formula; symmetry; system; functional; remark; result
rutile SnO2; P4_2/mnm, #136; Co hopping between interstitial positions, path: the lowest for long-range travel along one line, charge +3; PBEsol; "a change of spin could lower the barrier; not checked against measurements"; "activation energy for migration 1.15 eV; migration volume ΔV_m = ∂E_m/∂P 4.1 Å³"
the aqueous cleavage of the Si-Ge bond of SiH-Ge at a corner of a ten-atom cage cut from silicon and capped with H, as on a (111) face, with Si elsewhere (a cluster model of SiGe) by HF; -; 3 further explicit waters, etchant at 1 mol/L, associative path; LC-ωPBE-D3(BJ)/SMD//B3LYP-D4; "this method missed its lab check; rough, as its top isn't a saddle; ωB97M-V's barriers for Ge and SiGe are far above those from measured etch rates"; "largest free energy barrier at 25 °C measured from the reactants or any preceding minimum 137.8 kJ mol⁻¹; base-10 logarithm of the per-bond Eyring rate in s⁻¹ at 25 °C and an etchant concentration of 1 mol L⁻¹ -11.4"
wurtzite AlN; P63mc; Hf on Al's site next to Ti on Al's site, charge +1, spin 1/2, about Cs symmetry, nucleus: Ti with 4 N at 1.94 to 2.08 Å, part of the defect and with the most spin; PBEsol on HSE06 geometries; "transition-metal guests' couplings missed their lab check; the orbital term is left out, and may be large"; dipolar hyperfine constant T for ⁴⁷Ti (A∥ = a_iso + 2T) 12.0 MHz
C2H4 on anatase TiO2(101) after fluorination to 5.2 terminal and 5.2 bridging F per nm²; -; adsorbed without dissociation, 0.86/nm²; ωB97M-V//r2SCAN+rVV10; not checked against measurements; E_ads (negative for stable adsorption) -0.22 eV
scission of Ti(CH3)Cl3* into TiCl3* and CH3* on Si-terminated TiSi2 (111) in the C54 structure, precovered with 5.9 I atoms per nm²; -; 1.36 nm² surface supercell; harmonic transition-state theory on rev-vdW-DF2; "this method missed its lab check on clean surfaces' barriers; an adsorbed state may be short-lived; the layer has a lower arrangement that the search missed; only an estimate, as no saddle converged; may be too fast, as any rise to the separated fragments isn't counted"; "log10 of the forward rate constant in s⁻¹ at 200 °C 5.8; log10 of the forward rate constant in s⁻¹ at 300 °C 6.7; log10 of the forward rate constant in s⁻¹ at 400 °C 7.4"
TiN(100), initially bare, with N swapped for 2 O at 5.6 nm⁻²; -; recoil ejection of TiO from the surface, kick along the outward normal to the group TiO as a whole with ligands that it shared with its neighbours, which has 1 Ti-N, 3 Ti-O and 1 O-Ti bonds to the surface and whose Ti is outermost, 0.71 nm² cell at 0 K, one trajectory after a recoil of 13.4 eV; r2SCAN molecular dynamics; -; "F_restoring on TiO at t = 92.98 fs 1.91 eV/Å; F_restoring on TiO at t = 124.52 fs 0.98 eV/Å"
wurtzite ZnO; P6_3mc, #186; Al–Mg defect pair (Al_Zn–Mg_Zn), charge +1, Cs symmetry, local vibrational mode: the 9th highest of 9, in a phonon gap; r2SCAN; -; "KE(defect Al)/KE(mode) 0.28; highest single-atom kinetic energy fraction of the mode among 4 O neighbors at 1.79 Å from the defect Al atom 0.15; proportion of the vibrational mode's kinetic energy carried by an O neighbour 1.79 Å away from the Al of the defect (2nd greatest share of 4 such neighbours) 0.07; fraction of the mode's kinetic energy on a nearby Zn atom 0.07; proportion of the vibrational mode's kinetic energy carried by an O neighbour 1.79 Å away from the Al of the defect (3rd greatest share of 4 such neighbours) 0.06; proportion of the mode's vibrational kinetic energy localized on one O neighbor 1.79 Å from the Al of the defect (4th highest of 4 such neighbors) 0.06"
a shorted capacitor of polar (Pca21) Hf0.5Zr0.5O2 (111) between Ru(0001) electrodes; -; 6 cation planes thick, ordered alloy, hcp Ru strained to fit the film, single domain, polarization counted from cubic fluorite, with Ga in place of all the outermost cations and 1/2 O removed for each outermost cation at its top interface, polarized away from the top interface; LDA on r2SCAN+rVV10 geometries; not checked against measurements; top-contact Schottky barrier for electrons minus that of the stoichiometric contact 0.38 eV
reaction SiF3-OAl(OH)2(H2O) + H2O (aqueous Si–O cleavage, Al silicate cluster model); -; associative mechanism, in pure water, 3 extra water molecules treated explicitly; r2SCAN-D4/SMD//B3LYP-D4; "this method missed its lab check; the change with temperature is unreliable; the metal has fewer neighbors than in many solids, so may react far more easily than its film; the metal may hold too few waters; forms with a further bridge, which can be much lower, were left out"; "log10(k_Eyring/s⁻¹) per bond at 80 °C in pure water 6.7; log10(k_Eyring/s⁻¹) per bond at 160 °C in pure water 7.8"
gaseous SiCl2(NCO); -; name: dichloro(isocyanato)silicon; binary-encounter-Bethe (BEB) theory on Hartree-Fock orbitals with an ωB97M-V threshold; this method missed its lab check; peak electron-impact TICS 12.3 Å²
ordered Mg0.125Zn0.875Se; F-43m, #216; substitutional Ge impurity at the Zn site (Ge_Zn), alloy with ordered site occupancy, 4b crystallographic site with 4 adjacent selenium atoms, 2.47 Å away on average; G0W0 from r2SCAN + r2SCAN relaxation energies; "the host's gap may be too narrow; not converged with the cell's size; not checked against measurements"; "(2+/1+) charge transition level above the VBM 1.26 eV; (1+/0) charge transition level above the VBM 1.49 eV"
amorphous In-Ga-Zn-O (In:Ga:Zn = 1:3:6); -; "Zn atom (neighbours O at 1.86, 1.95 and 2.05 Å; H at 1.67 Å; nearest metal Zn at 2.72 Å; 1.67 Å from the defect) at interstitial H (charge -1; as H on metal; nearest metals Zn at 1.7 Å, Ga at 1.9 Å, Zn at 2.1 Å, Ga at 2.4 Å and Zn at 2.9 Å)"; LAK ΔSCF on r2SCAN geometries; "not checked against measurements; a learned potential made the glass; usually not the lowest form at this charge; without the cell's charged background, about 0.2 eV higher per unit of positive charge"; Zn 2p core-level binding energy shift relative to the Zn average in the defect-free film -0.13 eV
(111) surface of germanium with every outermost atom terminated by a single hydrogen atom; -; etch step (*Ge)SiI3 + HCl(g) → *GeH + SiI3Cl(g) (HCl breaking the last Si-Ge back bond), 1.25 nm² supercell; HSE06-D3(BJ)//r2SCAN+rVV10 with a ωB97M-V cluster correction; not checked against measurements; "energy change on adsorption of the intact reactant (negative if bound) -0.23 eV; energy of reaction for infinitely separated reactants and products 0.07 eV; energy of the adsorbed products relative to the separated reactants -0.48 eV; desorption energy of the gas-phase product 0.54 eV"
cubic diamond (C); -; substitutional Mg (Mg_C), neutral defect with 2 unpaired electrons, concentration 1 × 10²⁰ cm⁻³; PBEsol (partly with r2SCAN force constants) + T-matrix and Boltzmann transport; "the same calculation in r2SCAN missed its lab check; leaves out scattering by the defect's spin or reorientation; rough, as its spin state depends on the k-points; sensitive to a small gap between the defect's levels"; "LTC at room temperature with the defect modelled solely by its mass difference ΔM 1230 W m⁻¹ K⁻¹; lattice thermal conductivity κ_L at room temperature including only the force-constant perturbation of the defect 292 W m⁻¹ K⁻¹"
wurtzite Al0.67Sc0.33N(0001) capacitor with short-circuited Pt(111) electrodes; -; 8 cation planes thick, ordered alloy (minority cations in zigzag chains), epitaxially strained fcc Pt, ideally abrupt interfaces, single polar domain, Ta as the top electrode's first atomic plane, P up, toward the top interface; r2SCAN+rVV10; not checked against measurements; mean cation–anion relative polar displacement along the plane normal in the bulk 0.50 Å
Au; Fm-3m; Os on Au's site; r2SCAN; -; "Bader charge on Os 0.29 e; magnetic moment on the Os atom 1.18 μ_B; relaxation volume ΔV_rel -2.6 Å³; shortest osmium-gold distance 2.86 Å"
ordered ZnSe0.25S0.75; P-43m, #215; substitutional C impurity at the Se site (C_Se), chemically ordered alloy, elemental reservoirs (Δμ_i = 0 for all species); HSE06; not checked against measurements; "formation energy at the VBM for charge state -1 7.18 eV; formation energy at the VBM for charge state -2 8.95 eV"
reaction Ir(cod)(Cp)* + H* → Ir(cod)* + CpH* on Ir(211); -; cod: 1,5-cyclooctadiene; harmonic transition-state theory on RPBE//rev-vdW-DF2; "an adsorbate's ring lies on the surface, and has nearly left its metal; the saddle is only one stage's, and another may be higher; the barrier may be far too high, as the path may not begin at the reactant's lowest pose; DFT didn't follow the whole path"; "log10 k_fwd (s⁻¹ per site, unit coverages) at 200 °C -15.6; log10 k_fwd (s⁻¹ per site, unit coverages) at 300 °C -10.5; log10 k_fwd (s⁻¹ per site, unit coverages) at 400 °C -7.0"
β-Ga2O3; C2/m; Ca on Ga's site next to Hf on Ga's site, charge +1, spin 1/2, on the Ga site with 6 O at a mean 2.00 Å and the Ga site with 6 O at a mean 2.00 Å, about C1 symmetry, nucleus: Ga with 4 O at 1.80 to 1.91 Å, 1.91 Å from the atom with the most spin; PBEsol on HSE06 geometries; the isotropic part lacks core polarization; "isotropic hyperfine parameter a(⁶⁹Ga) -55.1 MHz; anisotropic part (A∥ − a_iso)/2 of the ⁶⁹Ga hyperfine interaction 1.50 MHz"
aluminum-doped Hf0.5Zr0.5O2 in the polar Pca2_1 phase, Al on 12.5% of cation sites with compensating V_O on 3.12% of O sites; -; coherent with the (001) plane of the polar phase at 0% biaxial strain, in its own most stable orientation, one SQS supercell (Hf14Zr14Al4O62); r2SCAN+rVV10; the best-oriented polar phase is strongly distorted; "mean Bader net atomic charge on aluminum 2.59 e; mean Bader net atomic charge on hafnium 2.72 e; mean Bader net atomic charge on zirconium 2.68 e; mean Bader net atomic charge on oxygen -1.39 e"
a CuInP2S6-type monolayer of AgGaP2Se6; -; in a form with no polar shift, on the polar form's lattice; r2SCAN+rVV10; "not checked against measurements; it has no polar well"; relative energy (polar phase taken as zero) 0.0 meV per 10-atom cell
amorphous Ga-Zn oxide (Ga:Zn = 1:2); -; "Zn atom (bonded to 4 O; 3.45 Å from the defect) at interstitial H (charge +1; as a hydroxyl; nearest metals Zn at 2.4 Å, Zn at 2.4 Å, Zn at 2.4 Å, Ga at 2.6 Å and Zn at 2.8 Å)"; HSE06 on r2SCAN geometries; "such values missed their lab check; a learned potential made the glass; includes a lasting rearrangement of the glass; the sign means little, as η is near 1"; ⁶⁷Zn quadrupole coupling constant (C_Q) -11.3 MHz
α-quartz GeO2; P3_121, #152; Hf–vacancy defect pair (Hf_Ge–V_O), charge +1, spin 1/2, about C1 symmetry, nucleus: Ge with 4 O at 1.73 to 1.75 Å, 3.19 Å from the atom with the most spin; r2SCAN on HSE06 geometries; this charge is never the stable one; "⁷³Ge NQCC (eQV_zz/h) 8.46 MHz; spin density integrated over the atom's Voronoi cell 0.014 electrons"
aqueous reaction Si(OH)3-NH2 + HF2⁻ (Si–N scission, SiN_x cluster model); -; with 6 extra explicit water molecules and 1 M etchant, via an associative route; PBE0-D3(BJ)/SMD//B3LYP-D4; "this method missed its lab check; the change with temperature is unreliable; ωB97M-V's Si-N barriers are far below those from measured etch rates"; base-10 logarithm of the per-bond Eyring rate in s⁻¹ at 80 °C and an etchant concentration of 1 mol L⁻¹ 7.6
HfSiO4; I4_1/amd, #141; N–Si defect pair (N_O–Si_Hf), charge 0, spin 1/2, about Cs symmetry, nucleus: N with 2 Si at 1.78 to 1.93 Å and 1 Hf at 2.41 Å, part of the defect and with the most spin; DD-PBE0 on HSE06 geometries; -; "¹⁴N Fermi contact hyperfine constant 33.5 MHz; nitrogen-14 anisotropic hyperfine parameter (A∥ − a)/2 40.7 MHz; ¹⁴N NQCC 4.88 MHz; spin density integrated over the atom's Voronoi cell 0.898 electrons"
aqueous OH⁻ etching of the Ge-O bond of Ge(OH)3-OH; -; with 3 extra explicit water molecules and 1 M etchant, via an associative route; ωB97M-V/SMD//B3LYP-D4; this method missed its lab check; "gas-phase electronic contribution to ΔG‡ at 25 °C 47.9 kJ mol⁻¹; continuum solvation contribution to ΔG‡ at 25 °C 4.8 kJ mol⁻¹; ZPE contribution to ΔG‡ at 25 °C -8.7 kJ mol⁻¹; thermal correction to ΔH‡ at 25 °C (ZPE not included) -1.3 kJ mol⁻¹; −TΔ‡S (25 °C) 0.7 kJ mol⁻¹"
magnesium-doped Hf0.5Zr0.5O2 in the polar Pca2_1 phase, Mg on 6.25% of cation sites with compensating V_O on 3.12% of O sites; -; ε = +2% (biaxial), (111) film, Hf15Zr15Mg2O62 SQS supercell, uniform P reversal, spacer and polar layers trading places; HSE06 on r2SCAN+rVV10 geometries; not checked against measurements; polarisation switching barrier 38.3 meV per formula unit
aqueous oxidation of the Si-H bond in SiF3-H by H2O2 with HCl; -; nonconcerted oxidation, 3 additional explicit H₂O, 1 M preformed etchant complex; ωB97M-V/SMD//B3LYP-D4; this method missed its lab check; "ΔE_el(separated reactants → reactant complex) -19.7 kJ mol⁻¹; electronic energy of TS1 (Si–O bond formation and H transfer) relative to the separated reactants -5.8 kJ mol⁻¹; electronic energy change on forming the intermediate adduct from the isolated reactants -16.5 kJ mol⁻¹; electronic energy of the second transition state relative to the separated reactants (Si-O forms, H-O forms, Si-H breaks, O-O breaks and H transfer) 46.7 kJ/mol; E_elec(PC) rel. to isolated reactants -494.0 kJ mol⁻¹"
a single F adatom on Rh(111); -; -; transition-state theory on r2SCAN+rVV10 with PBEsol's prefactor; "this method missed its lab check on barriers; the slab's magnetism may be an artefact; only a scale, as the barrier is under 3 kT"; surface-diffusion hop rate per path, lowest-barrier direction, 400 °C 5.1e+11 s⁻¹
In2O3 with an amorphous structure; -; "In atom (bonded to 5 O; 3.03 Å from the defect) at an O vacancy with one H 2.1 Å away (charge -1; as H on metal; the missing O was bonded to 3 In; the metals nearest to the vacant site are In at 1.6 Å, In at 1.8 Å, In at 2.1 Å, In at 3.6 Å and In at 3.8 Å)"; r2SCAN; "not checked against measurements; a learned potential made the glass; it may ionize in a larger cell; metals trap two of the electrons, and in HSE06 such forms are almost never as stable as charge +1; without the cell's charged background, about 0.2 eV higher per unit of positive charge; with the core hole its sign may differ"; "initial-state In 1s core-level shift (CLS) from the mean In binding energy in the defect-free film 0.04 eV; initial-state In 1s core-level binding energy shift relative to the same atom in the defect-free structure -0.01 eV"
Langmuir–Hinshelwood step Si2H6* + Br* → SiH3SiH2* + HBr* on Br-precovered (7.4 Br per nm²), Si-terminated Mo3Si(110); -; 1.35 nm² surface supercell; optB88-vdW//rev-vdW-DF2; "the same calculation in rev-vdW-DF2 missed its lab check on clean surfaces' barriers; the layer rearranges into a higher form than its reference, and a lower one may exist; the barrier may be too low, as DFT didn't follow the whole path; it binds differently on the clean surface"; transition-state destabilisation relative to the clean surface, both energies referenced to the gas (positive = less stable) 2.71 eV
gas-phase dissociation ZnMePh → ZnPh + CH3; -; -; CCSD(T)//ωB97X-D3(BJ); not checked against measurements; BDE at 0 K 3.22 eV